Calculated properties

Calculations on a germanium dopant on a niobium site (Ge(Nb)) (8-fold site) in MgTiNb2O8 [C2, #5] (1 in 4) with GGA-PBEsol yield a net spin magnetic moment per cell of 1 Bohr magnetons and a max. atomic spin moment ms of 0.163 Bohr magnetons.